At the DFT-PBEsol level, BaNiAs (P63/mmc) shows a magnetic moment of 0.00 μB/atom.